First-principles data

Formula & Space group & System & Method & Remark & Result \\
\hline
CuAu-I GaAlAs2 & - & gallium-site chromium, an ordered alloy, in the growth that favours it most, with chemical potentials relative to the elements of -0.75 eV for Cr and -0.86 eV for Ga & r2SCAN with HSE06 band edges & not checked against measurements & formation energy with Fermi level at valence band top (charge +1) 1.03 eV; formation energy with Fermi level at valence band top (charge 0) 1.47 eV; formation energy with Fermi level at valence band top (charge -1) 2.47 eV; formation energy with Fermi level at valence band top (charge -2) 4.20 eV; formation energy with Fermi level in mid gap 1.47 eV \\
Hf1 O2 & P4_2/nmc, tetragonal & tantalum interstitial defect, in the growth that favours it most, with chemical potentials relative to the elements of 0 eV for Ta & r2SCAN with HSE06 band edges & a lower state may be missing; not checked against measurements & formation energy with Fermi level at valence band top (charge +3) -7.11 eV; formation energy with Fermi level at valence band top (charge +2) -3.13 eV; formation energy with Fermi level at valence band top (charge +1) 0.82 eV \\